With GGA-PBEsol, we obtain for the Mg_Al defect in Al2 Ga3 In1 P6 in C222 (1 of 4 replaced) a computed widest gap in the density of states around EF of 1.391 eV and a computed HOMO-LUMO gap of 0.000 eV. With r²SCAN, we obtain for the (101) surface of Zr4IrPt in P4/mcc (6.3 Å film) an average nearest-neighbor distance of 2.681 angstrom, a slab thickness between the outermost nuclei of 4.777 angstrom and a shortest interatomic distance of 2.648 angstrom. Calculations on 4Hb-tantalum diselenide in P63/mmc with r²SCAN+D3(BJ)-ATM+SOC yield a DOS within ~0.4 eV of EF of 0.517 states/eV per atom. With HSE, we obtain for Ag1 S2 Y1 in P2/m a volume per atom of 23.5 Å³/atom. Calculations on Ga4 Ir5 Ru1 in P4/mmm with HSE (remark: doubtful: it includes the strain energy of another functional's geometry) yield a formation energy from the elements of -0.39 eV/atom. Calculations on ordered Hg0.4Zn0.6Te in R3m with HSEsol yield a computed smallest direct gap of 0.846 eV. With r²SCAN-L, we obtain for the C_B defect in B2 Ca1 In1 O6 in R-3 (1 of 8 replaced) (remark: doubtful: it includes the strain energy of another functional's geometry) a substitutional energy of 0.87 eV. With GGA-PBEsol, we obtain for a neutral Nb vacancy (site 3 of 5) in TaNb14Rh in P4/mmm (32-atom cell) a DOS within ~0.4 eV of EF of 1.066 states/eV per atom. With r²SCAN, we obtain for a (010)-oriented surface of hafnium germanate in Cmmm (thickness t = 6.6 Å) an electron affinity of 5.16 eV. Calculations on Sc substituting for Cu (site 1 of 2) in kesterite Cu2ZnGeS4 in I-4 (1 in 8) with r²SCAN+rVV10 (remark: doubtful: the moment doesn't fit the electron count, so bands are partly filled on this k-mesh) yield a total magnetization of the cell of 0.518 μ_B and a maximum site-projected spin moment of 0.198 μ_B. Calculations on Al1 As3 In4 P2 in Cm with PET-OMAD-S (machine-learned potential) yield a lowest zone-centre optic mode frequency (negative when imaginary) of 45.72 1/cm. Calculations on a (110)-oriented surface of ordered CoGa0.8Al0.2 in P4/mmm (thickness t = 6.0 Å) with GGA-PBEsol yield a work function of 4.95 eV. Calculations on a (111)-oriented surface of Cu3Au-type Mn3Sb (thickness t = 4.3 Å) with DFT-LDA yield a total magnetic moment per atom of 2.37 Bohr magnetons per atom. With r²SCAN, we obtain for Ta3MnGa2C2 in P3m1 an a of 3.094 angstrom and a c-axis lattice parameter of 13.20 angstrom. With GGA-PBEsol, we obtain for Mo1 N1 Ti1 in I41md a DOS within ~0.2 eV of EF of 0.830 states/eV per atom. Calculations on O9 Sc1 Sr3 Ta2 in P-3m1 with HSE yield a DOS within ~0.4 eV of EF of 0.175 states/eV per atom.